* cubic LaAlO3 in Pm-3m: MACE-MPA-0 (machine-learned potential) ΔE$_f$ -3.46 eV per atom [lab value: La2Al2O6 (R-3c): formation enthalpy -3588 kJ/mol (298 K)]